transition-state theory on rev-vdW-DF2//r2SCAN+rVV10 (no better than guessing on published processes) gives the initial uptake of methoxo(methyl)bis(methylcyclopentadienyl)hafnium after the inhibitor trimethoxy(propyl)silane (100 Pa; a layer with a one-molecule gap in each cell wherever it stays) on bare tungsten(110) versus amorphous SiO₂, OH coverage 4.1 nm⁻² (10 Pa precursor partial pressure) (remark: this method missed its lab check on sticking probabilities; first steps on ideal surfaces, not a film's selectivity; one patch of a glass that a learned potential made; the limits are for a further step that takes 1 s or no time; the reference surface relaxed to a lower form; the slab has a lower form; this approach missed its lab check on selectivity) a lower limit of log10 of the uptake-rate ratio W(110)/SiO₂ at 150 °C of -5.9 and a log10(uptake rate on W(110) / uptake rate on SiO₂) at 150 °C, upper limit of 0.1.